ordered ZnGeSb₀.₅As₁.₅ (C2) by DFT-HSE06 → mean atomic volume 24 Å³/atom
Ti₃In(110) surface (Fm-3m), 9.3 Å thin film by AM05 (remark: doubtful: it includes the strain energy of another functional's geometry) → γ_surf 1.6 J/m²
Hf6AgSb2, (10-10) film, about 13 Å thick (on the ordered crystal's own axes), with Zr for the outermost Hf by DFT-PBEsol → electronic density of states near the Fermi level (within about 0.2 eV) 1.010 states/eV per atom
LaZnRhGe₂(100) surface (I-4m2), 6.2 Å thin film by DFT-PBEsol → electronic density of states near the Fermi level (within about 0.2 eV) 0.682 states/eV per atom